Calculated properties

formula	space group	case	theory	remark	electronic density of states near the Fermi level (within about 0.2 eV) [states/eV per atom]
SnNbZr	I4/mmm	(100) facet, 8.0 Å film	r2SCAN+D3(BJ)-ATM	-	1.163
TiPtSi2	Pmn21	(010) surface, 11.1 Å film	r²SCAN	-	0.682
CaLa2Zn	P4mm	(110) surface, 12.9 Å film	r²SCAN	-	1.108
Al2NiSr	Cmcm	(001) facet, 10.7 Å film	HISS	doubtful	0.437
Ni3W	P63/mmc	(0001) facet, 8.4 Å film	vdW-DF-cx	-	0.752
HfNiAs2	Pnma	(001) facet, 13.0 Å film	LDA	-	0.604
Cu2IrMg4	R-3m	(0001) facet, 14.1 Å film	r²SCAN	-	0.538
In2Hf6N	P-3m1	-	vdW-DF3-opt2	-	0.997
Mo2Ru4CuAl	R-3m	-	r²SCAN	-	0.229
Y3AuZn2	P-3m1	-	HSE12	-	0.504
IrRuLaP2	P4/nmm	-	HSE06	-	0.249
Ta5Te2	I4/mmm	sheet, 1 layer	rMS-RPBEl	-	0.693